V3Zn [Pm-3m], on the lattice of V3Ag
functional: AM05
magnetic moment per atom: 0.23 μB per atom